DFT results

When diamond(111), with one H on each top C atom, after replacing 13.7 H per nm² by F (0.88 nm² cell) is calculated with r2SCAN+rVV10, the mean Bader charge before the modification (surface C bonded to 1 F of the added atoms) is 0.02 e, the mean Bader charge after the modification (surface C bonded to 1 F of the added atoms) is 0.60 e, the mean length of the intact back bonds to C before the modification (surface C bonded to 1 F of the added atoms) is 1.532 Å and the mean length of the intact back bonds to C after the modification (surface C bonded to 1 F of the added atoms) is 1.535 Å.

When an O atom (bonded to 3 In and 1 Zn; 3.08 Å from the defect) at interstitial H (charge +1; as a hydroxyl; nearest metals Zn at 2.4 Å, Zn at 2.5 Å, In at 2.6 Å, In at 2.9 Å and Zn at 2.9 Å) in amorphous In-Zn oxide (In:Zn = 1:3) is calculated with DFT-r2SCAN (remark: not checked against measurements; a learned potential made the glass; includes a lasting rearrangement of the glass; without the cell's charged background, about 0.2 eV higher per unit of positive charge; with the core hole its sign may differ), the initial-state O 1s binding-energy shift (relative to its element's mean in the defect-free film) is -0.27 eV and the initial-state O 1s binding-energy shift (relative to the same atom without the defect) is -0.29 eV.

When the band of the antisymmetric deformation of CH3 bonded to Si (6 modes per cell) at the reacting site after the step SiMe3(NMe2) → SiMe3* + NMe2* on bare Al(111) (1.1 nm² cell) is calculated with r2SCAN+rVV10 (remark: such values missed their lab check in r2SCAN+rVV10; the product may have lower forms), the harmonic wavenumber (intensity-weighted mean) is 1442 cm-1 and the harmonic wavenumber with D in place of H is 1040 cm-1.

When a cluster of 6 In atoms on the bare TiC(100) surface (most stable structure that is 3D or stands on the surface) is calculated with r2SCAN+rVV10, the shortest In-In distance within the cluster is 2.99 Å, the shortest distance to a surface C atom is 2.29 Å, the net Bader charge on the cluster is 0.92 e, the net Hirshfeld spin moment on the cluster is 0.0 μB and the adhesion energy against the free cluster frozen in this shape (positive if bound) is 7.62 eV.